According to r2SCAN+rVV10, the band of the antisymmetric Hf-O stretch of OH bonded to two Hf (mixed with the Hf-O stretch of O bonded to two Hf; the lower in wavenumber of 2 such; 2 modes per cell) at the reacting site after the step O-HfCl3* + H2O → O-HfCl2(OH)* + HCl (earlier: HfCl4 binds at O-H and loses Cl as HCl) on amorphous HfO2 with a surface OH density of 6.7 nm⁻² (supercell cross-section 1.2 nm²) (remark: not checked against measurements; one small patch, and a learned potential made the glass; the product may have lower forms; less sure, as it couples to atoms that were held) has an infrared intensity (per cell, field normal to the surface) of 2.6 km/mol.

At the DFT (r2SCAN) level, Se_O in alpha-Ga2O3 shows a distance from the Se atom to its nearest neighbour, Ga (charge 0) of 2.22 Å and a displacement of the Se atom from the lattice site (charge 0) of 0.14 Å.